First-principles data

Crystal & Symmetry & Functional & Result \\
\hline
Ga4Sn & I4/mmm & DFT (r2SCAN) & imaginary part of the interband dielectric function at 3 eV 11; imaginary part of the interband dielectric function at 5 eV 2.2 \\
Zr6CO2N3 & C2/m & DFT (r2SCAN) & imaginary part of the interband dielectric function at 0.5 eV 98; imaginary part of the interband dielectric function at 0.75 eV 65; imaginary part of the interband dielectric function at 1 eV 50; imaginary part of the interband dielectric function at 1.25 eV 37; imaginary part of the interband dielectric function at 1.5 eV 22; imaginary part of the interband dielectric function at 2 eV 8.8 \\
Ta$_2$CuZn & P4mm, #99 & DFT (r2SCAN) & imaginary part of the interband dielectric function at 0.5 eV 54; imaginary part of the interband dielectric function at 0.75 eV 29; imaginary part of the interband dielectric function at 1 eV 37; imaginary part of the interband dielectric function at 1.25 eV 34; imaginary part of the interband dielectric function at 1.5 eV 22; imaginary part of the interband dielectric function at 2 eV 19 \\
TaRuCu$_2$ & I4/mmm, #139 & DFT (r2SCAN) & imaginary part of the interband dielectric function at 0.5 eV 21; imaginary part of the interband dielectric function at 0.75 eV 18; imaginary part of the interband dielectric function at 1 eV 26; imaginary part of the interband dielectric function at 1.25 eV 32; imaginary part of the interband dielectric function at 1.5 eV 29; imaginary part of the interband dielectric function at 2 eV 29 \\
Sc$_5$Ru$_4$Ge & P4/mmm, #123 & DFT (r2SCAN) & imaginary part of the interband dielectric function at 3 eV 15; imaginary part of the interband dielectric function at 5 eV 12 \\
Ta$_5$GaP$_2$ & I4/mcm, #140 & DFT (r2SCAN) & imaginary part of the interband dielectric function at 3 eV 14; imaginary part of the interband dielectric function at 5 eV 13 \\
La$_3$Rh$_2$Sn$_7$ & Cmmm, #65 & DFT (r2SCAN) & imaginary part of the interband dielectric function at 3 eV 15; imaginary part of the interband dielectric function at 5 eV 8.8 \\
Ag$_2$GaSn & P2$_1$/m, #11 & DFT (r2SCAN) & imaginary part of the interband dielectric function at 3 eV 9.6; imaginary part of the interband dielectric function at 5 eV 3.6 \\
SrCu$_6$Al & Immm, #71 & DFT (r2SCAN) & imaginary part of the interband dielectric function at 0.5 eV 90; imaginary part of the interband dielectric function at 0.75 eV 39; imaginary part of the interband dielectric function at 1 eV 20; imaginary part of the interband dielectric function at 1.25 eV 19; imaginary part of the interband dielectric function at 1.5 eV 18; imaginary part of the interband dielectric function at 2 eV 8.8 \\
PdCu$_4$Ga$_4$ & I4/mmm, #139 & DFT (r2SCAN) & imaginary part of the interband dielectric function at 3 eV 12; imaginary part of the interband dielectric function at 5 eV 7.2 \\
La$_3$BiTe$_2$ & Cmmm, #65 & r²SCAN+rVV10 & imaginary part of the interband dielectric function at 0.5 eV 8.6; imaginary part of the interband dielectric function at 0.75 eV 2.2; imaginary part of the interband dielectric function at 1 eV 1.4; imaginary part of the interband dielectric function at 1.25 eV 1.8; imaginary part of the interband dielectric function at 1.5 eV 2.5; imaginary part of the interband dielectric function at 2 eV 5.8 \\
YPd8Cu4 & I4/mmm & DFT (r2SCAN) & imaginary part of the interband dielectric function at 3 eV 15; imaginary part of the interband dielectric function at 5 eV 5.5 \\
Cr2CoRh & I4/mmm & DFT (r2SCAN) & imaginary part of the interband dielectric function at 0.5 eV 64; imaginary part of the interband dielectric function at 0.75 eV 67; imaginary part of the interband dielectric function at 1 eV 53; imaginary part of the interband dielectric function at 1.25 eV 44; imaginary part of the interband dielectric function at 1.5 eV 30; imaginary part of the interband dielectric function at 2 eV 28 \\
Nb$_2$AuSn & I4/mmm, #139 & DFT (r2SCAN) & imaginary part of the interband dielectric function at 0.5 eV 34; imaginary part of the interband dielectric function at 0.75 eV 34; imaginary part of the interband dielectric function at 1 eV 33; imaginary part of the interband dielectric function at 1.25 eV 34; imaginary part of the interband dielectric function at 1.5 eV 27; imaginary part of the interband dielectric function at 2 eV 20 \\
MgNiAl$_9$ & P6$_3$/mmc, #194 & DFT (r2SCAN) & imaginary part of the interband dielectric function at 0.5 eV 127; imaginary part of the interband dielectric function at 0.75 eV 97; imaginary part of the interband dielectric function at 1 eV 75; imaginary part of the interband dielectric function at 1.25 eV 61; imaginary part of the interband dielectric function at 1.5 eV 42; imaginary part of the interband dielectric function at 2 eV 37 \\
YbPdGa & Pnma, #62 & DFT (r2SCAN) & imaginary part of the interband dielectric function at 0.5 eV 93; imaginary part of the interband dielectric function at 0.75 eV 77; imaginary part of the interband dielectric function at 1 eV 41; imaginary part of the interband dielectric function at 1.25 eV 27; imaginary part of the interband dielectric function at 1.5 eV 21; imaginary part of the interband dielectric function at 2 eV 14 \\